Calculated properties

compound	space group	system	functional	γ_surf [J m⁻²]
(3 3 1) half-Heusler MgNiSb surface	-	ISPIN = 1	DFT (r2SCAN)	1.1
Ti4Mn3Pt	Pmmm	(112) surface	DFT (r2SCAN)	1.9
(0 2 1) KBa3Bi4O12 surface	Pmm2, no. 25	-	DFT (r2SCAN)	0.7
(0 1 0) CuCd3InS5 surface	P1, no. 1	-	DFT (r2SCAN)	0.4
(1 0 3) ordered Mg0.25Cd0.75Se surface	I-42m, no. 121	-	r2SCAN+rVV10	0.7
TcZnSn4	I4/mcm	(001) surface	DFT (r2SCAN)	1.0
(1 0 -1) YAsP4 surface	P2_1/m, no. 11	-	DFT (r2SCAN)	0.8
(1 1 0) B2 HfCo surface	-	-	DFT (r2SCAN)	2.2
(2 2 1) Ti8C2N3 surface	C2/m, no. 12	-	DFT (r2SCAN)	1.9
(1 1 -1) wolframite-type scandium niobate surface	-	-	DFT (r2SCAN)	1.1
(0001) CdSn2Sb2 surface	R-3m, no. 166	-	r2SCAN+rVV10	0.4
(0 1 0) Ni5GeO4(BO3)2 surface	Pnma, no. 62	-	r2SCAN+U	1.5